Relaxed structures from a DFT study of the reaction ZrCl4 → ZrCl3* + Cl* (dissociative adsorption) on bare α-quartz SiO2(0001), closed by siloxane bridges

They can include metastable forms, forms that only their symmetry keeps from distorting, and reference structures, such as a clean host or a free molecule. Many lattices were held, and may come from another functional. Learned potentials proposed many of the starting structures, and made any amorphous part.

A slab (4 Cl, 14 H, 77 O, 35 Si and 1 Zr atoms), relaxed in r2SCAN+rVV10 with the first 56 atoms held:
131
Lattice="12.8783 0 0 -6.4392 11.153 0 0 0 27.5" pbc="T T F"
O 4.898 0.035 6
H 0.004 0.703 6.009
O 0.299 1.628 6
H 8.283 2.296 6.009
O 8.578 3.222 6
H 3.683 3.89 6.009
O 3.978 4.815 6
H -0.916 5.483 6.009
O -0.621 6.408 6
H 7.363 7.076 6.009
O 7.658 8.001 6
H 2.764 8.669 6.009
O 3.058 9.595 6
H -1.836 10.263 6.009
H 6.634 0.006 6.192
H 2.035 1.599 6.192
H 10.314 3.192 6.192
H 5.714 4.786 6.192
H 1.115 6.379 6.192
H -3.484 7.972 6.192
H 4.794 9.565 6.192
O 7.541 0.274 6.441
O 2.942 1.867 6.441
O -1.658 3.46 6.441
O 6.621 5.054 6.441
O 2.022 6.647 6.441
O -2.578 8.24 6.441
O 5.701 9.833 6.441
Si 4.106 0.968 7.098
Si -0.493 2.562 7.098
Si 7.786 4.155 7.098
Si 3.186 5.748 7.098
Si -1.413 7.342 7.098
Si 6.866 8.935 7.098
Si 2.267 10.528 7.098
O 9.677 0.514 7.697
O 5.077 2.107 7.697
O 0.478 3.7 7.697
O 8.757 5.293 7.697
O 4.157 6.887 7.697
O -0.442 8.48 7.697
O -5.042 10.073 7.697
O -0.869 1.538 8.291
O 7.41 3.131 8.291
O 2.81 4.724 8.291
O -1.789 6.317 8.291
O 6.49 7.911 8.291
O 1.891 9.504 8.291
O -2.709 11.097 8.291
Si 10.744 0.739 8.89
Si 6.144 2.333 8.89
Si 1.545 3.926 8.89
Si -3.054 5.519 8.89
Si 5.224 7.113 8.89
Si 0.625 8.706 8.89
Si -3.974 10.299 8.89
O 6.542 0.877 9.452
O 1.946 2.472 9.454
O 10.229 4.066 9.456
O 5.622 5.657 9.453
O 1.028 7.252 9.453
O -3.57 8.845 9.451
O 4.705 10.439 9.455
O 10.155 1.575 10.137
O 5.551 3.165 10.135
O 0.955 4.76 10.135
O -3.644 6.353 10.135
O 4.636 7.946 10.136
O 0.031 9.537 10.134
O -4.562 11.133 10.136
Si 1.865 1.482 10.719
Si 10.144 3.077 10.72
Si 5.538 4.667 10.716
Si 0.945 6.262 10.717
Si -3.654 7.856 10.716
Si 4.624 9.449 10.719
Si 0.019 11.039 10.715
O 7.706 0.242 11.68
O 0.551 1.589 11.666
O 3.109 1.841 11.689
O 8.835 3.196 11.672
O -1.496 3.433 11.698
O 4.227 4.774 11.668
O 6.785 5.02 11.681
O -0.369 6.371 11.663
O 2.189 6.617 11.688
O 7.909 7.968 11.661
O -2.411 8.212 11.688
O 3.31 9.555 11.666
O 5.869 9.806 11.687
O -1.292 11.145 11.667
Si 7.834 0.318 13.295
Si 0.511 1.433 13.292
Si 3.234 1.915 13.305
Si 8.789 3.027 13.295
Si -1.362 3.503 13.312
Si 4.189 4.622 13.294
Si 6.914 5.1 13.296
Si -0.41 6.216 13.288
Si 2.314 6.694 13.304
Si 7.868 7.81 13.287
Si -2.286 8.286 13.304
Si 3.269 9.402 13.292
Si 5.994 9.88 13.304
Si -1.33 10.995 13.293
O 8.875 1.471 13.684
O 4.268 3.07 13.709
O -0.331 4.664 13.7
O 7.95 6.255 13.687
O 3.348 7.849 13.706
O -1.254 9.443 13.709
O -5.848 11.034 13.705
O 3.761 0.497 13.854
O 6.382 0.604 13.928
O -0.84 2.081 13.853
O 1.779 2.196 13.934
O 7.443 3.685 13.853
O 2.842 5.277 13.856
O 5.462 5.382 13.931
O -1.758 6.868 13.852
O 0.859 6.975 13.933
O 6.52 8.461 13.852
O -3.741 8.567 13.932
O 1.919 10.055 13.85
O 4.54 10.163 13.932
O 10.062 3.778 13.96
Cl 9.24 6.14 16.72
Cl 8.528 2.364 16.87
Cl -0.717 3.668 16.886
Zr 9.959 4.082 17.52
Cl 9.9 4.175 19.837

A slab (4 Cl, 14 H, 77 O, 35 Si and 1 Zr atoms), relaxed in r2SCAN+rVV10 with the first 56 atoms held:
131
Lattice="12.8783 0 0 -6.4392 11.153 0 0 0 27.5" pbc="T T F"
O 4.898 0.035 6
H 0.004 0.703 6.009
O 0.299 1.628 6
H 8.283 2.296 6.009
O 8.578 3.222 6
H 3.683 3.89 6.009
O 3.978 4.815 6
H -0.916 5.483 6.009
O -0.621 6.408 6
H 7.363 7.076 6.009
O 7.658 8.001 6
H 2.764 8.669 6.009
O 3.058 9.595 6
H -1.836 10.263 6.009
H 6.634 0.006 6.192
H 2.035 1.599 6.192
H 10.314 3.192 6.192
H 5.714 4.786 6.192
H 1.115 6.379 6.192
H -3.484 7.972 6.192
H 4.794 9.565 6.192
O 7.541 0.274 6.441
O 2.942 1.867 6.441
O -1.658 3.46 6.441
O 6.621 5.054 6.441
O 2.022 6.647 6.441
O -2.578 8.24 6.441
O 5.701 9.833 6.441
Si 4.106 0.968 7.098
Si -0.493 2.562 7.098
Si 7.786 4.155 7.098
Si 3.186 5.748 7.098
Si -1.413 7.342 7.098
Si 6.866 8.935 7.098
Si 2.267 10.528 7.098
O 9.677 0.514 7.697
O 5.077 2.107 7.697
O 0.478 3.7 7.697
O 8.757 5.293 7.697
O 4.157 6.887 7.697
O -0.442 8.48 7.697
O -5.042 10.073 7.697
O -0.869 1.538 8.291
O 7.41 3.131 8.291
O 2.81 4.724 8.291
O -1.789 6.317 8.291
O 6.49 7.911 8.291
O 1.891 9.504 8.291
O -2.709 11.097 8.291
Si 10.744 0.739 8.89
Si 6.144 2.333 8.89
Si 1.545 3.926 8.89
Si -3.054 5.519 8.89
Si 5.224 7.113 8.89
Si 0.625 8.706 8.89
Si -3.974 10.299 8.89
O 6.588 0.899 9.444
O 1.92 2.461 9.423
O 10.321 4.062 9.355
O 1.012 7.22 9.351
O -3.742 8.815 9.506
O 4.761 10.476 9.486
O 5.766 5.743 9.656
O 5.34 3.194 9.979
O 10.149 1.605 10.129
O 4.565 7.983 10.08
O -4.607 11.13 10.11
O 1.022 4.777 10.169
O -3.585 6.332 10.172
O 0.078 9.546 10.155
Si 10.222 3.128 10.647
Si 1.819 1.47 10.678
Si 0.92 6.311 10.667
Si 4.668 9.452 10.724
Si 0.081 11.064 10.707
Si 5.403 4.592 10.766
Si -3.678 7.827 10.793
O 4 5.055 11.463
O -0.443 6.429 11.543
O 5.215 0.101 11.645
O 7.789 0.302 11.629
O 0.515 1.6 11.632
O 3.082 1.791 11.623
O -1.405 3.457 11.62
O 8.909 3.468 11.552
O 2.073 6.9 11.643
O -2.415 8.435 11.616
O 3.38 9.66 11.688
O 5.957 9.681 11.682
O 8.019 7.64 11.911
O 6.321 4.15 12.074
Si 3.905 4.938 13.084
Si 7.936 0.538 13.224
Si 3.209 2.023 13.213
Si 8.924 3.334 13.162
Si -1.22 3.625 13.222
Si -0.499 6.373 13.176
Si -2.283 8.511 13.234
Si 5.198 0.01 13.275
Si 0.508 1.461 13.261
Si 2.138 6.982 13.261
Si 3.33 9.572 13.315
Si 6.09 9.857 13.296
O 4.059 3.362 13.407
O 8.913 1.771 13.519
O -0.24 4.833 13.596
Si 7.986 7.805 13.558
Si 6.234 4.279 13.739
O 2.584 5.509 13.744
O -1.875 7.005 13.68
O -1.192 9.606 13.679
O -5.798 11.069 13.654
O 6.479 0.804 13.845
O -0.796 2.201 13.831
O 10.219 4.045 13.826
O 5.233 5.563 13.811
O 0.672 7.275 13.83
O 3.237 8.028 13.751
O 3.906 0.741 13.872
O 1.77 2.249 13.878
O 6.584 8.485 13.946
O -3.702 8.878 13.88
O 4.655 10.234 13.923
O 2.059 10.348 13.89
O 7.832 4.175 13.981
O 8.235 6.516 14.44
Cl 5.813 3.283 15.504
Zr 8.881 5.318 15.914
Cl 9.18 3.061 16.621
Cl -1.982 6.238 16.664
Cl 7.374 6.061 17.52

A slab (4 Cl, 14 H, 77 O, 35 Si and 1 Zr atoms), relaxed in r2SCAN+rVV10 with the first 56 atoms held:
131
Lattice="12.8783 0 0 -6.4392 11.153 0 0 0 27.5" pbc="T T F"
O 4.898 0.035 6
H 0.004 0.703 6.009
O 0.299 1.628 6
H 8.283 2.296 6.009
O 8.578 3.221 6
H 3.683 3.89 6.009
O 3.978 4.815 6
H -0.916 5.483 6.009
O -0.621 6.408 6
H 7.363 7.076 6.009
O 7.658 8.001 6
H 2.764 8.669 6.009
O 3.058 9.595 6
H -1.836 10.263 6.009
H 6.634 0.006 6.192
H 2.035 1.599 6.192
H 10.314 3.192 6.192
H 5.714 4.786 6.192
H 1.115 6.379 6.192
H -3.484 7.972 6.192
H 4.794 9.565 6.192
O 7.541 0.274 6.441
O 2.942 1.867 6.441
O -1.658 3.46 6.441
O 6.621 5.053 6.441
O 2.022 6.647 6.441
O -2.578 8.24 6.441
O 5.701 9.833 6.441
Si 4.106 0.968 7.098
Si -0.493 2.562 7.098
Si 7.786 4.155 7.098
Si 3.187 5.748 7.098
Si -1.413 7.341 7.098
Si 6.866 8.935 7.098
Si 2.267 10.528 7.098
O 9.677 0.513 7.697
O 5.077 2.107 7.697
O 0.478 3.7 7.697
O 8.757 5.293 7.697
O 4.157 6.887 7.697
O -0.442 8.48 7.697
O -5.042 10.073 7.697
O -0.869 1.538 8.291
O 7.41 3.131 8.291
O 2.81 4.724 8.291
O -1.789 6.317 8.291
O 6.49 7.911 8.291
O 1.891 9.504 8.291
O -2.709 11.097 8.291
Si 10.744 0.739 8.89
Si 6.144 2.333 8.89
Si 1.545 3.926 8.89
Si -3.054 5.519 8.89
Si 5.225 7.113 8.89
Si 0.625 8.706 8.89
Si -3.974 10.299 8.89
O 6.542 0.879 9.455
O 1.945 2.472 9.455
O 10.225 4.065 9.454
O 5.626 5.66 9.456
O 1.022 7.25 9.452
O -3.571 8.846 9.453
O 4.71 10.439 9.451
O 10.155 1.572 10.136
O 5.556 3.17 10.136
O 0.948 4.757 10.132
O -3.644 6.354 10.135
O 4.636 7.948 10.135
O 0.037 9.54 10.136
O -4.568 11.132 10.133
Si 1.86 1.48 10.718
Si 10.144 3.074 10.718
Si 5.544 4.671 10.721
Si 0.936 6.258 10.715
Si -3.654 7.856 10.717
Si 4.626 9.45 10.716
Si 0.023 11.041 10.719
O 7.706 0.249 11.687
O 0.548 1.586 11.669
O 3.106 1.832 11.686
O 8.829 3.18 11.665
O -1.492 3.432 11.689
O 4.236 4.784 11.677
O 6.782 5.032 11.697
O -0.375 6.365 11.666
O 2.184 6.608 11.681
O 7.91 7.963 11.664
O -2.411 8.212 11.688
O 3.309 9.563 11.66
O 5.868 9.807 11.688
O -1.29 11.144 11.669
Si 7.833 0.319 13.303
Si 0.509 1.435 13.296
Si 3.234 1.909 13.301
Si 8.788 3.024 13.29
Si -1.367 3.507 13.306
Si 4.189 4.618 13.3
Si 6.916 5.097 13.312
Si -0.413 6.214 13.292
Si 2.313 6.691 13.295
Si 7.869 7.809 13.289
Si -2.286 8.286 13.305
Si 3.267 9.402 13.285
Si 5.992 9.88 13.305
Si -1.33 10.993 13.295
O 8.868 1.472 13.707
O 4.273 3.062 13.693
O -0.334 4.663 13.709
O 7.947 6.257 13.703
O 3.348 7.847 13.685
O -1.252 9.441 13.711
O -5.855 11.036 13.712
O 7.436 3.672 13.846
O 1.919 10.052 13.849
O 3.761 0.493 13.856
O 6.38 0.601 13.935
O -0.838 2.09 13.858
O 1.782 2.195 13.933
O 10.055 3.787 13.934
O 2.843 5.278 13.856
O -1.76 6.869 13.855
O 0.86 6.974 13.928
O 6.52 8.461 13.851
O -3.741 8.568 13.933
O 4.536 10.159 13.932
O 5.462 5.369 13.964
Cl 4.734 7.734 16.704
Cl 3.877 4 16.897
Cl 7.564 5.153 16.874
Zr 5.386 5.66 17.52
Cl 5.367 5.783 19.836

A slab (4 Cl, 14 H, 77 O, 35 Si and 1 Zr atoms), relaxed in r2SCAN+rVV10 with the first 56 atoms held:
131
Lattice="12.8783 0 0 -6.4392 11.153 0 0 0 27.5" pbc="T T F"
O 4.898 0.035 6
H 0.004 0.703 6.009
O 0.299 1.628 6
H 8.283 2.296 6.009
O 8.578 3.221 6
H 3.683 3.89 6.009
O 3.978 4.815 6
H -0.916 5.483 6.009
O -0.621 6.408 6
H 7.363 7.076 6.009
O 7.658 8.001 6
H 2.764 8.669 6.009
O 3.058 9.595 6
H -1.836 10.263 6.009
H 6.634 0.006 6.192
H 2.035 1.599 6.192
H 10.314 3.192 6.192
H 5.714 4.786 6.192
H 1.115 6.379 6.192
H -3.484 7.972 6.192
H 4.794 9.565 6.192
O 7.541 0.274 6.441
O 2.942 1.867 6.441
O -1.658 3.46 6.441
O 6.621 5.053 6.441
O 2.022 6.647 6.441
O -2.578 8.24 6.441
O 5.701 9.833 6.441
Si 4.106 0.968 7.098
Si -0.493 2.562 7.098
Si 7.786 4.155 7.098
Si 3.187 5.748 7.098
Si -1.413 7.341 7.098
Si 6.866 8.935 7.098
Si 2.267 10.528 7.098
O 9.677 0.513 7.697
O 5.077 2.107 7.697
O 0.478 3.7 7.697
O 8.757 5.293 7.697
O 4.157 6.887 7.697
O -0.442 8.48 7.697
O -5.042 10.073 7.697
O -0.869 1.538 8.291
O 7.41 3.131 8.291
O 2.81 4.724 8.291
O -1.789 6.317 8.291
O 6.49 7.911 8.291
O 1.891 9.504 8.291
O -2.709 11.097 8.291
Si 10.744 0.739 8.89
Si 6.144 2.333 8.89
Si 1.545 3.926 8.89
Si -3.054 5.519 8.89
Si 5.225 7.113 8.89
Si 0.625 8.706 8.89
Si -3.974 10.299 8.89
O 6.545 0.88 9.457
O 1.95 2.473 9.452
O 10.222 4.066 9.458
O 5.625 5.659 9.454
O 1.02 7.249 9.452
O -3.568 8.846 9.451
O 4.711 10.439 9.453
O 10.155 1.573 10.136
O 5.547 3.166 10.131
O 0.949 4.756 10.133
O -3.644 6.356 10.134
O 4.63 7.946 10.133
O 0.039 9.54 10.137
O -4.563 11.133 10.135
Si 1.866 1.483 10.716
Si 10.142 3.074 10.722
Si 5.539 4.666 10.715
Si 0.937 6.258 10.715
Si -3.653 7.858 10.716
Si 4.623 9.448 10.715
Si 0.025 11.042 10.721
O 7.706 0.249 11.692
O 0.551 1.595 11.662
O 3.11 1.839 11.688
O 8.83 3.178 11.673
O -1.492 3.433 11.691
O 4.227 4.775 11.666
O 6.786 5.014 11.683
O -0.375 6.364 11.666
O 2.184 6.612 11.68
O 7.909 7.974 11.66
O -2.411 8.213 11.69
O 3.31 9.569 11.662
O 5.869 9.792 11.687
O -1.289 11.144 11.671
Si 7.833 0.32 13.308
Si 0.511 1.436 13.287
Si 3.235 1.916 13.304
Si 8.789 3.027 13.299
Si -1.365 3.506 13.307
Si 4.19 4.625 13.292
Si 6.915 5.097 13.298
Si -0.411 6.214 13.293
Si 2.314 6.694 13.294
Si 7.872 7.807 13.283
Si -2.285 8.286 13.306
Si 3.271 9.406 13.287
Si 5.997 9.878 13.301
Si -1.331 10.995 13.297
O 8.865 1.476 13.716
O 4.267 3.074 13.708
O -0.332 4.663 13.71
O 7.957 6.253 13.677
O 3.353 7.849 13.679
O -1.256 9.444 13.714
O -5.845 11.034 13.689
O 3.762 0.5 13.857
O 6.379 0.599 13.939
O -0.837 2.087 13.854
O 1.78 2.196 13.931
O 7.441 3.684 13.859
O 10.06 3.786 13.94
O 2.843 5.281 13.854
O 5.462 5.389 13.927
O -1.757 6.87 13.856
O 0.862 6.978 13.927
O 6.522 8.457 13.86
O -3.741 8.566 13.934
O 1.925 10.056 13.856
O 4.545 10.16 13.932
Cl -5.4 9.932 16.823
Cl 7.235 6.111 16.911
Cl 4.042 8.227 16.875
Zr 6.251 8.11 17.586
Cl 6.262 8.166 19.905

A slab (4 Cl, 14 H, 77 O, 35 Si and 1 Zr atoms), relaxed in r2SCAN+rVV10 with the first 56 atoms held:
131
Lattice="12.8783 0 0 -6.4392 11.153 0 0 0 27.5" pbc="T T F"
O 4.898 0.035 6
H 0.004 0.703 6.009
O 0.299 1.628 6
H 8.283 2.296 6.009
O 8.578 3.222 6
H 3.683 3.89 6.009
O 3.978 4.815 6
H -0.916 5.483 6.009
O -0.621 6.408 6
H 7.363 7.076 6.009
O 7.658 8.001 6
H 2.764 8.669 6.009
O 3.058 9.595 6
H -1.836 10.263 6.009
H 6.634 0.006 6.192
H 2.035 1.599 6.192
H 10.314 3.192 6.192
H 5.714 4.786 6.192
H 1.115 6.379 6.192
H -3.484 7.972 6.192
H 4.794 9.565 6.192
O 7.541 0.274 6.441
O 2.942 1.867 6.441
O -1.658 3.46 6.441
O 6.621 5.054 6.441
O 2.022 6.647 6.441
O -2.578 8.24 6.441
O 5.701 9.833 6.441
Si 4.106 0.968 7.098
Si -0.493 2.562 7.098
Si 7.786 4.155 7.098
Si 3.186 5.748 7.098
Si -1.413 7.342 7.098
Si 6.866 8.935 7.098
Si 2.267 10.528 7.098
O 9.677 0.514 7.697
O 5.077 2.107 7.697
O 0.478 3.7 7.697
O 8.757 5.293 7.697
O 4.157 6.887 7.697
O -0.442 8.48 7.697
O -5.042 10.073 7.697
O -0.869 1.538 8.291
O 7.41 3.131 8.291
O 2.81 4.724 8.291
O -1.789 6.317 8.291
O 6.49 7.911 8.291
O 1.891 9.504 8.291
O -2.709 11.097 8.291
Si 10.744 0.739 8.89
Si 6.144 2.333 8.89
Si 1.545 3.926 8.89
Si -3.054 5.519 8.89
Si 5.224 7.113 8.89
Si 0.625 8.706 8.89
Si -3.974 10.299 8.89
O 6.542 0.879 9.456
O 1.945 2.472 9.456
O 10.225 4.065 9.456
O 5.627 5.661 9.458
O 1.021 7.25 9.453
O -3.569 8.846 9.453
O 4.712 10.439 9.451
O 10.155 1.572 10.137
O 5.554 3.17 10.136
O 0.946 4.757 10.132
O -3.644 6.354 10.135
O 4.634 7.948 10.135
O 0.037 9.54 10.136
O -4.568 11.132 10.133
Si 1.86 1.48 10.718
Si 10.143 3.074 10.72
Si 5.544 4.67 10.721
Si 0.935 6.258 10.714
Si -3.654 7.856 10.717
Si 4.626 9.45 10.716
Si 0.023 11.042 10.72
O 7.706 0.25 11.688
O 0.549 1.586 11.67
O 3.107 1.832 11.685
O 8.83 3.179 11.669
O -1.491 3.431 11.69
O 4.235 4.786 11.676
O 6.783 5.027 11.697
O -0.376 6.365 11.666
O 2.184 6.606 11.68
O 7.91 7.966 11.663
O -2.41 8.211 11.688
O 3.309 9.566 11.658
O 5.868 9.805 11.69
O -1.289 11.145 11.67
Si 7.833 0.319 13.305
Si 0.51 1.434 13.296
Si 3.236 1.909 13.301
Si 8.789 3.024 13.294
Si -1.366 3.506 13.306
Si 4.19 4.619 13.3
Si 6.918 5.097 13.312
Si -0.412 6.214 13.292
Si 2.313 6.69 13.294
Si 7.87 7.81 13.288
Si -2.285 8.286 13.304
Si 3.267 9.403 13.283
Si 5.992 9.879 13.306
Si -1.329 10.993 13.296
O 8.868 1.472 13.71
O 4.275 3.063 13.691
O -0.333 4.663 13.709
O 7.95 6.257 13.697
O 3.349 7.847 13.679
O -1.252 9.441 13.71
O -5.854 11.035 13.713
O 1.919 10.051 13.85
O 3.762 0.494 13.857
O 6.38 0.6 13.937
O -0.837 2.09 13.858
O 1.783 2.194 13.933
O 7.439 3.675 13.853
O 10.058 3.786 13.936
O 2.845 5.279 13.858
O -1.758 6.869 13.856
O 0.861 6.974 13.928
O 6.521 8.46 13.853
O -3.74 8.568 13.932
O 4.536 10.158 13.932
O 5.464 5.371 13.962
Cl 4.626 7.759 16.712
Cl 3.922 3.986 16.89
Cl 7.555 5.284 16.896
Zr 5.353 5.709 17.526
Cl 5.309 5.827 19.841

A slab (4 Cl, 14 H, 77 O, 35 Si and 1 Zr atoms), relaxed in r2SCAN+rVV10 with the first 56 atoms held:
131
Lattice="12.8783 0 0 -6.4392 11.153 0 0 0 27.5" pbc="T T F"
O 4.898 0.035 6
H 0.004 0.703 6.009
O 0.299 1.628 6
H 8.283 2.296 6.009
O 8.578 3.221 6
H 3.683 3.89 6.009
O 3.978 4.815 6
H -0.916 5.483 6.009
O -0.621 6.408 6
H 7.363 7.076 6.009
O 7.658 8.001 6
H 2.764 8.669 6.009
O 3.058 9.595 6
H -1.836 10.263 6.009
H 6.634 0.006 6.192
H 2.035 1.599 6.192
H 10.314 3.192 6.192
H 5.714 4.786 6.192
H 1.115 6.379 6.192
H -3.484 7.972 6.192
H 4.794 9.565 6.192
O 7.541 0.274 6.441
O 2.942 1.867 6.441
O -1.658 3.46 6.441
O 6.621 5.053 6.441
O 2.022 6.647 6.441
O -2.578 8.24 6.441
O 5.701 9.833 6.441
Si 4.106 0.968 7.098
Si -0.493 2.562 7.098
Si 7.786 4.155 7.098
Si 3.187 5.748 7.098
Si -1.413 7.341 7.098
Si 6.866 8.935 7.098
Si 2.267 10.528 7.098
O 9.677 0.513 7.697
O 5.077 2.107 7.697
O 0.478 3.7 7.697
O 8.757 5.293 7.697
O 4.157 6.887 7.697
O -0.442 8.48 7.697
O -5.042 10.073 7.697
O -0.869 1.538 8.291
O 7.41 3.131 8.291
O 2.81 4.724 8.291
O -1.789 6.317 8.291
O 6.49 7.911 8.291
O 1.891 9.504 8.291
O -2.709 11.097 8.291
Si 10.744 0.739 8.89
Si 6.144 2.333 8.89
Si 1.545 3.926 8.89
Si -3.054 5.519 8.89
Si 5.225 7.113 8.89
Si 0.625 8.706 8.89
Si -3.974 10.299 8.89
O 6.546 0.879 9.455
O 1.948 2.474 9.458
O 10.223 4.065 9.455
O 5.63 5.66 9.452
O 1.03 7.252 9.45
O -3.576 8.846 9.456
O 4.706 10.439 9.455
O 10.145 1.571 10.131
O 5.555 3.167 10.135
O 0.954 4.761 10.134
O -3.644 6.353 10.135
O 4.63 7.946 10.133
O 0.038 9.539 10.137
O -4.564 11.136 10.136
Si 1.865 1.484 10.721
Si 10.136 3.071 10.715
Si 5.547 4.67 10.716
Si 0.944 6.263 10.715
Si -3.656 7.855 10.719
Si 4.62 9.447 10.717
Si 0.027 11.041 10.719
O 7.709 0.245 11.689
O 0.559 1.601 11.678
O 3.106 1.839 11.696
O 8.825 3.181 11.666
O -1.494 3.416 11.683
O 4.231 4.78 11.662
O 6.79 5.025 11.688
O -0.371 6.378 11.659
O 2.188 6.618 11.686
O 7.91 7.958 11.67
O -2.412 8.214 11.688
O 3.308 9.553 11.668
O 5.867 9.798 11.684
O -1.287 11.146 11.667
Si 7.835 0.319 13.306
Si 0.515 1.433 13.302
Si 3.243 1.908 13.31
Si 8.788 3.028 13.292
Si -1.365 3.503 13.297
Si 4.191 4.622 13.287
Si 6.915 5.1 13.305
Si -0.411 6.216 13.284
Si 2.314 6.691 13.302
Si 7.87 7.807 13.296
Si -2.285 8.284 13.304
Si 3.27 9.4 13.294
Si 5.995 9.875 13.3
Si -1.326 10.988 13.293
O 8.867 1.477 13.707
O 4.274 3.069 13.696
O -0.33 4.661 13.681
O 7.947 6.255 13.711
O 3.345 7.848 13.708
O -1.247 9.437 13.707
O -5.842 11.029 13.689
O 3.763 0.486 13.851
O 6.381 0.599 13.934
O -0.83 2.093 13.863
O 7.442 3.683 13.856
O 10.062 3.787 13.929
O 2.843 5.273 13.851
O 5.459 5.381 13.931
O -1.759 6.865 13.851
O 0.859 6.971 13.931
O 6.521 8.461 13.856
O -3.738 8.566 13.937
O 1.924 10.057 13.857
O 4.542 10.161 13.931
O 1.79 2.182 13.963
Cl 0.959 4.508 16.717
Cl 0.313 0.73 16.892
Cl 3.927 2.09 16.878
Zr 1.723 2.471 17.527
Cl 1.691 2.579 19.844

A slab (4 Cl, 14 H, 77 O, 35 Si and 1 Zr atoms), relaxed in r2SCAN+rVV10 with the first 56 atoms held:
131
Lattice="12.8783 0 0 -6.4392 11.153 0 0 0 27.5" pbc="T T F"
O 4.898 0.035 6
H 0.004 0.703 6.009
O 0.299 1.628 6
H 8.283 2.296 6.009
O 8.578 3.222 6
H 3.683 3.89 6.009
O 3.978 4.815 6
H -0.916 5.483 6.009
O -0.621 6.408 6
H 7.363 7.076 6.009
O 7.658 8.001 6
H 2.764 8.669 6.009
O 3.058 9.595 6
H -1.836 10.263 6.009
H 6.634 0.006 6.192
H 2.035 1.599 6.192
H 10.314 3.192 6.192
H 5.714 4.786 6.192
H 1.115 6.379 6.192
H -3.484 7.972 6.192
H 4.794 9.565 6.192
O 7.541 0.274 6.441
O 2.942 1.867 6.441
O -1.658 3.46 6.441
O 6.621 5.054 6.441
O 2.022 6.647 6.441
O -2.578 8.24 6.441
O 5.701 9.833 6.441
Si 4.106 0.968 7.098
Si -0.493 2.562 7.098
Si 7.786 4.155 7.098
Si 3.186 5.748 7.098
Si -1.413 7.342 7.098
Si 6.866 8.935 7.098
Si 2.267 10.528 7.098
O 9.677 0.514 7.697
O 5.077 2.107 7.697
O 0.478 3.7 7.697
O 8.757 5.293 7.697
O 4.157 6.887 7.697
O -0.442 8.48 7.697
O -5.042 10.073 7.697
O -0.869 1.538 8.291
O 7.41 3.131 8.291
O 2.81 4.724 8.291
O -1.789 6.317 8.291
O 6.49 7.911 8.291
O 1.891 9.504 8.291
O -2.709 11.097 8.291
Si 10.744 0.739 8.89
Si 6.144 2.333 8.89
Si 1.545 3.926 8.89
Si -3.054 5.519 8.89
Si 5.224 7.113 8.89
Si 0.625 8.706 8.89
Si -3.974 10.299 8.89
O 6.6 0.895 9.435
O 10.215 4.067 9.45
O 5.733 5.696 9.467
O 1.041 7.278 9.49
O -3.442 8.925 9.503
O 4.675 10.435 9.467
O 1.939 2.495 9.592
O -4.999 11.096 9.833
O 10.193 1.587 10.148
O 0.891 4.784 10.084
O -3.609 6.4 10.126
O 4.575 7.93 10.11
O 0.057 9.574 10.14
O 5.657 3.23 10.18
Si 1.591 1.301 10.645
Si 10.169 3.091 10.726
Si 0.957 6.252 10.727
Si -3.548 7.894 10.729
Si 4.582 9.421 10.709
Si 0.109 11.078 10.709
Si 5.738 4.753 10.77
O 0.34 1.612 11.637
O 5.251 0.171 11.656
O 7.788 0.27 11.694
O 2.709 0.767 11.714
O 8.853 3.174 11.67
O -1.488 3.528 11.694
O 6.979 5.151 11.746
O -0.323 6.401 11.711
O 2.245 6.496 11.67
O 8.021 8.106 11.653
O -2.289 8.213 11.696
O 3.272 9.534 11.665
O 5.83 9.715 11.687
O 4.557 5.08 11.818
O 3.205 3.097 12.205
Si 2.971 1.719 12.98
Si 3.963 4.232 13.066
Si 5.225 0.01 13.264
Si 7.956 0.368 13.305
Si 0.37 1.411 13.275
Si 8.845 3.083 13.299
Si -1.354 3.588 13.311
Si -0.33 6.269 13.339
Si 2.419 6.59 13.284
Si 8.05 7.927 13.274
Si -2.15 8.405 13.302
Si 3.258 9.348 13.289
Si 5.979 9.809 13.296
Si 7.144 5.267 13.362
O 8.308 6.363 13.59
O -1.15 9.615 13.641
O 8.969 1.531 13.72
O -0.309 4.713 13.745
O 3.398 7.798 13.664
O -5.958 11.027 13.684
O 6.504 0.763 13.939
O 4.016 0.877 13.904
O 1.707 2.029 13.928
O -0.914 2.144 13.871
O 7.522 3.782 13.856
O 10.077 3.9 13.93
O 2.94 5.19 13.86
O 0.993 6.948 13.945
O -1.606 7.033 13.934
O 6.671 8.478 13.86
O -3.599 8.757 13.908
O 1.945 10.077 13.864
O 4.536 10.067 13.951
O 4.851 3.335 14.062
Cl 5.712 5.937 14.631
Zr 5.159 2.21 15.717
Cl 4.991 0.011 16.626
Cl 7.104 2.919 16.797
Cl 3.443 3.21 16.924
